Compound, Case, Method, Remark, Result
clean copper (111) surface, "reaction Hf(OiPr)4 → C12H27HfO4* + H* (by C-H scission; Hf(OiPr)4 = tetraisopropoxohafnium) at a full inhibitor layer of butanethiol (bound by BuSH → C4H9S* + ½ H2; 6.1 per nm²), less one molecule per cell,, 1.48 nm² supercell, gas pressure 10 Pa", transition-state theory on rev-vdW-DF2//r2SCAN+rVV10, "not checked against measurements; a surface atom is drawn up, over an unknown barrier; an unconfirmed saddle; assumes that the H is carried off; with estimated vibrations", "log10 of the net rate per site in s⁻¹ at 150 °C, ignoring competing reactions -18.1; log10 of the net rate per site in s⁻¹ at 250 °C, ignoring competing reactions -15.5; log10 of the net rate per site in s⁻¹ at 350 °C, ignoring competing reactions -13.6"
clean Si(001)-2×1, "reaction Ge2H6(g) → Ge2H5* + H* (dissociative adsorption; Ge2H5 goes to the Ge atom and H to the Si atom) at the two atoms of one dimer (bare Si and bare Ge), 2.36 nm² cell", transition-state theory on rev-vdW-DF2//r2SCAN+rVV10, r2SCAN+rVV10 missed its lab check on barriers; a barrierless path may exist, "lg(k/s⁻¹), adsorbed state → TS, at 800 °C 10.4; lg(k/s⁻¹), adsorbed state → TS, at 1000 °C 10.7"